Computed values

Q: What does GGA-PBE give for a neutral C interstitial in RuO2 [P42/mnm] (24-atom cell)?
A: The density of states within about 0.4 eV of the Fermi level is 0.527 states/eV per atom.

Q: What does GGA-PBE give for Ru4RhCoAl6 [No. 99]?
A: The density of states within about 0.4 eV of the Fermi level is 0.541 states/eV per atom.

Q: What does GGA-PBEsol give for a neutral Al vacancy (11-fold site) in Pt2Al3 [P-3m1] (30-atom cell)?
A: The density of states within about 0.4 eV of the Fermi level is 0.264 states/eV per atom.

Task: estimate the GGA-PBEsol result for a Cl_C center (next to 6 Ti) in TiVRuC [No. 164] (1/8 substitution).
Answer: density of states within about 0.4 eV of the Fermi level 0.712 states/eV per atom